DFT results

Formula	Case	Functional	Remark	Equilibrium charge state at EF = E_VBM of Ge [e]	Stable charge state with the Fermi level at the conduction band minimum of Ge [e]
interstitial hydrogen near the GeO2/Ge(001) heterointerface	7.7 Å into Ge from interface 2, 2 Ge bonds at q = +1, 1 Ge bonds at q = -1	TASK	one site in one model; shallow levels aren't counted; its depth differs with its charge	1	-1